Within PBEsol on r2SCAN+rVV10 geometries, a freestanding ZrO2 membrane with (001) faces and 6 cation layers, derived from the polar oIII polymorph (Pca2_1) (polar axis c, 1×2 cell, with 3 × (F⁻ added on the positive face and O replaced by F on the negative face) per 53 Å² cell) (remark: not checked against measurements) is found to have a total energy of the corresponding bulk phase relative to the bulk m-phase (P21/c) of 52.3 meV per cation and a vacuum level difference between the polar faces (positive minus negative) of -0.30 eV. a free-standing (112) slab of tetragonal (P42/nmc) HfO2 with 8 cation layers (indexed on a 3.6 × 3.6 × 5.2 Å cell, with 1 × (O replaced by 2 F) on each face per 36 Å² cell) was studied in PBEsol on r2SCAN+rVV10 geometries (remark: not checked against measurements), where its total energy of the corresponding bulk phase relative to the bulk m-phase (P21/c) equals 134.8 meV per cation. a freestanding Hf0.5Zr0.5O2 membrane with (001) faces and 8 cation layers, derived from the polar oIII polymorph (Pca2_1) (polar axis c, Hf and Zr in alternate planes, with 2 H2O taken up on each face per 26 Å² cell, faces named by its polarization as cut) was studied in LDA on r2SCAN+rVV10 geometries (remark: not checked against measurements), where its total energy of the corresponding bulk phase relative to the bulk m-phase (P21/c) equals 43.9 meV per cation.